Computed values

rev-vdW-DF2//r2SCAN+rVV10 run on bare CaO(100), reaction Ca* + ZrCl4(g) → [1 Zr in Ca's place, with 2 Cl adsorbed]* + CaCl2(g) at a top Ca atom (originally bonded to 5 O), 1.37 nm² cell (remark: not checked against measurements) finished: reaction energy for the conversion step = -1.93 eV
r2SCAN+rVV10 run on (100)-oriented MnO with a clean surface, reaction Mn* + NbF5(g) → [1 Nb in Mn's place, with 3 F adsorbed]* + MnF2(g) at a top Mn atom (originally bonded to 5 O), surface unit cell of 1.35 nm² (remark: not checked against measurements) finished: reaction energy for the conversion step = -0.26 eV